Calculated properties

formula	method	remark	result
SiClCH2CHCH2 on the Ni/Si-terminated (111) surface of NiSi	r²SCAN+rVV10//rev-vdW-DF2	the same calculation in rev-vdW-DF2 missed its lab check; the surface itself rearranges	ΔEf [CH4(g)/SiH4(g)/HCl(g)/H2(g) reference] 0.05 eV
adsorbed CF3CO on Ir(211)	optB88-vdW//rev-vdW-DF2	the same calculation in rev-vdW-DF2 missed its lab check	ΔEf [H2O(g)/CH4(g)/HF(g)/H2(g) reference] 2.98 eV